Computed values

r2SCAN on r2SCAN+rVV10 geometries gives a C atom (bonded to 3 H and N; 5.1 Å above the adsorbate-free surface's top heavy atom; one of 4 alike) of intact adsorbed Sn(NMe2)4 on pristine molybdenum (110) substrate (adsorbate coverage of 0.89 per nm²) (remark: at best metastable, as a reacted form is lower) a net Bader charge of the carbon atom in the ground state of 0.41 e.
r2SCAN on r2SCAN+rVV10 geometries predicts that a C atom (bonded to 2 H and 2 C; 3.7 Å above the adsorbate-free surface's top heavy atom; one of 3 alike) of intact adsorbed HexSH on bare Ru(0001) (coverage 0.99 per nm²) (remark: at best metastable, as a reacted form is lower) has a net Bader charge of the carbon atom in the ground state of 0.03 e, a Bader charge on C in the core-hole state, including the charge of the hole of -1.06 e, a screening electrons gained by the adsorbate with the core hole (Bader count, which overstates charge transfer) of 0.39 and a range of initial-state C 1s core-level shifts among like atoms (max − min) of 0.28 eV.
r2SCAN on r2SCAN+rVV10 geometries gives a C atom (bonded to 2 H, C and S) of intact adsorbed EtSH on pristine AlN(10-10) (adsorbate coverage of 1.08 per nm²) (remark: at best metastable, as a reacted form is lower) a net Bader charge of the carbon atom in the ground state of -0.13 e, a Bader charge on C in the core-hole state, including the charge of the hole of -1.06 e and a screening electrons gained by the adsorbate with the core hole (Bader count, which overstates charge transfer) of 0.23.
DFT-r2SCAN predicts that the (P_Ge + C_Ge) complex in germanium (Ge) (at the measured lattice, charge -1, atom: C with 3 Ge at 1.94 to 1.95 Å, part of the defect) has a net Bader charge on C in the ground state of -1.23 e.